DFT results

DFT-PBEsol gives the orthorhombic HInO2(100) surface (space group Pmn21) (t_film = 9.9 Å) an EA of 4.82 eV. DFT-PBE gives monoclinic ordered Ta0.5Nb0.5N (space group C2) a ΔHf of -1.18 eV atom⁻¹. HSE06@PBE gives Na2MgC2O6 (space group R-3) a calculated electronic band gap of 6.55 eV. PET-OMAD-S (machine-learned potential) predicts that orthorhombic S4SnTi (space group Imma) (remark: without LO-TO splitting) has a top zone-centre optical mode of 348 cm^-1.